Calculated properties

formula & symmetry & case & functional & remark & formation energy per atom [eV/atom] & observed \\
\hline
MnVSbO$_6$ & Pbcn & - & r2SCAN+U & - & -2.1 & - \\
CaV$_4$O$_9$ & P4/n & - & r2SCAN+U & - & -2.7 & - \\
Ga1.25Y0.75O3 & C2/m & random alloy & r2SCAN meta-GGA & The cell didn't keep the structure that is given, since its atoms moved up to 1.2 Å from their sites, so its values are those of a distorted form & -2.7 & - \\
CaSn$_x$Zr$_{1-x}$O$_3$ (x = 0.875) & Pnma & randomly substituted solid solution & r2SCAN meta-GGA & - & -2.6 & - \\
CaSn$_x$Rh$_{1-x}$O$_3$ (x = 0.25) & Pnma & randomly substituted solid solution & r2SCAN meta-GGA & - & -2.0 & - \\
AcScF$_6$ & R$\bar{3}$ & - & r2SCAN meta-GGA & - & -4.3 & - \\
Hf$_{1.25}$Y$_{3.75}$Ge$_4$ & Pnma & randomly substituted solid solution & r2SCAN meta-GGA & The cell didn't keep the structure that is given, since it was strained by 6%, so its values are those of a distorted form & -0.9 & - \\
Sc$_x$Ca$_{1-x}$Si (x = 0.233) & Cmcm & randomly substituted solid solution & r2SCAN meta-GGA & - & -0.6 & - \\
Pb$_2$HCl$_5$ & Cmcm & - & r2SCAN+rVV10 & - & -1.1 & - \\
Ni$_{1-x}$Al$_x$ (x = 0.254) & Fm$\bar{3}$m & randomly substituted solid solution & r2SCAN meta-GGA & - & -0.3 & - \\
Hf$_2$NbTe$_2$ & I4/mmm & - & r2SCAN+rVV10 & - & -0.7 & - \\
RhSn & P213 & - & r2SCAN meta-GGA & - & -0.5 & - \\
Zr$_2$CO & C2/c & - & r2SCAN meta-GGA & - & -1.9 & - \\
Sr4Ir0.25Pd0.75O6 & R-3c & random alloy & r2SCAN meta-GGA & - & -2.5 & - \\
rock-salt magnesium oxide & - & - & r2SCAN meta-GGA & - & -3.0 & formation enthalpy -3.118 eV/atom \\
(V$_x$Sb$_{1-x}$)$_2$O$_5$ (x = 0.25) & C2/c & randomly substituted solid solution & r2SCAN meta-GGA & - & -1.7 & - \\
CaBiO$_3$ & P2$_1$/c & - & r2SCAN meta-GGA & - & -2.0 & - \\
CaV$_4$O$_6$ & Cmcm & - & r2SCAN meta-GGA & - & -2.6 & - \\
Ti0.75Mn0.25B2 & P6/mmm & random alloy & r2SCAN meta-GGA & - & -0.9 & - \\
TaNi$_2$Te$_2$S & P2$_1$/m & - & r2SCAN+rVV10 & - & -0.5 & - \\
Ru2B3 & P63/mmc & - & r2SCAN meta-GGA & - & -0.4 & - \\
Sn$_x$W$_{1-x}$S$_2$ (x = 0.762) & P$\bar{3}$m1 & randomly substituted solid solution & r2SCAN+rVV10 & - & -0.5 & - \\
Gd$_3$TaO$_7$ & C222$_1$ & - & r2SCAN meta-GGA & - & -3.6 & - \\
MnNb$_3$Se$_6$ & P6$_3$22 & - & r2SCAN meta-GGA & - & -1.0 & - \\